Computed values

Rh self-diffusion along the coincidence interface of Rh(111) with Si-terminated 3C-SiC(111), matched at 4:3 surface cells, rotated by 30°, SiC strained by 0.7% and 0.7% by r2SCAN meta-GGA (remark: this method missed its lab check; an idealized interface; metastable, as the host can rebuild around the defect; may depend on the cell's width) => migration barrier of the Rh self-interstitial (along [-101]) 1.60 eV, migration barrier of the Rh self-interstitial (along [1-21]) 1.60 eV